Simulation summary

| Formula | Theory | Remark | Reaction enthalpy at 298 K [kJ/mol] |
|---|---|---|---|
| silyl-transfer reaction PtCl2(CO)2 + SiHCl3 → Pt(SiCl3)Cl(CO)2 + HCl in the gas phase | PW6B95-D3(BJ)//ωB97X-D3(BJ) | not checked against measurements | -31.9 |